With r2SCAN, we obtain for Cu3Au2Zn2 [C2/m, #12] a formation energy per atom of -0.06 eV/atom.
Calculations on K3Ce2PuSe6 [C2/m, #12] with r²SCAN+rVV10 yield a formation energy per atom of -1.96 eV/atom.
With r²SCAN+U+rVV10, we obtain for CoOF3 [C2/m, #12] a formation energy per atom of -1.55 eV/atom.
With r2SCAN, we obtain for Zr2AlSb3 [P-4m2, #115] a formation energy per atom of -0.65 eV/atom.
With r²SCAN+rVV10, we obtain for InHS [C2/m, #12] a formation energy per atom of -0.45 eV/atom.
Calculations on Ca2Ni2Al3 [C2/m, #12] with r2SCAN yield a formation energy per atom of -0.46 eV/atom.
With r2SCAN, we obtain for ScZrZnIn [Pmmm, #47] a formation energy per atom of -0.39 eV/atom.
With r2SCAN, we obtain for Mg3Au4Ga4 [Immm] a formation energy per atom of -0.37 eV/atom.
With r2SCAN, we obtain for UAmS3 [Pnma, #62] a formation energy per atom of -2.06 eV/atom.
Calculations on CrSbS [P213, #198] with r2SCAN yield a formation energy per atom of -0.48 eV/atom.
Calculations on SrCaGa4O8 [Imm2] with r2SCAN yield a formation energy per atom of -2.40 eV/atom.
With r2SCAN, we obtain for Ca2Zn3Ga2 [C2/m, #12] a formation energy per atom of -0.37 eV/atom.
Calculations on Tl2InI3 [Immm, #71] with r²SCAN+rVV10 yield a formation energy per atom of -0.62 eV/atom.
With r2SCAN, we obtain for Zr12Co6In [Im-3, #204] a formation energy per atom of -0.16 eV/atom.
With r2SCAN, we obtain for LiAc2Pt4Si3 [P-4m2, #115] a formation energy per atom of -1.08 eV/atom.
With r2SCAN, we obtain for SrPd2Ga3 [P6/mmm, #191] a formation energy per atom of -0.65 eV/atom.
With r2SCAN, we obtain for Sr2CdRuO6 [C2/m, #12] a formation energy per atom of -1.98 eV/atom.
Calculations on Tl3GaCr2Te6 [C2/m, #12] with r²SCAN+rVV10 yield a formation energy per atom of -0.38 eV/atom.
With r2SCAN, we obtain for Ti2CoNi [P4/mmm, #123] a formation energy per atom of -0.36 eV/atom.
Calculations on NaNd(SO4)2 [P-1, #2] with r2SCAN yield a formation energy per atom of -2.24 eV/atom.
Calculations on NbO2Br (niobium dioxide bromide) [Pnma, #62] with r²SCAN+rVV10 yield a formation energy per atom of -2.37 eV/atom.
With r2SCAN, we obtain for Mo3PtCuN [P213] a formation energy per atom of -0.34 eV/atom.
With r2SCAN, we obtain for ZnBeSe2 [Cm] a formation energy per atom of -0.86 eV/atom.
With r2SCAN, we obtain for Fe3Au4 [I4/mmm, #139] a formation energy per atom of 0.06 eV/atom.
Calculations on tavorite LiMn(PO4)F with r²SCAN+U yield a formation energy per atom of -2.54 eV/atom.
Calculations on Na3LaCe2Se6 [C2/m, #12] with r²SCAN+rVV10 yield a formation energy per atom of -1.97 eV/atom.
With r2SCAN, we obtain for LiB13C2 [Imma, #74] a formation energy per atom of -0.20 eV/atom.
Calculations on RbAm2SbS8 [Cm, #8] with r²SCAN+rVV10 yield a formation energy per atom of -1.09 eV/atom.
With r²SCAN+rVV10, we obtain for RbSnClF2 [Cm, #8] a formation energy per atom of -2.35 eV/atom.
Calculations on Mn2NiPt8 [C2/m] with r2SCAN yield a formation energy per atom of -0.33 eV/atom.
With r2SCAN, we obtain for Cs3GaF7 [P4/mbm, #127] a formation energy per atom of -2.73 eV/atom.
With r2SCAN, we obtain for CuSeF [Pmn21, #31] a formation energy per atom of -0.84 eV/atom.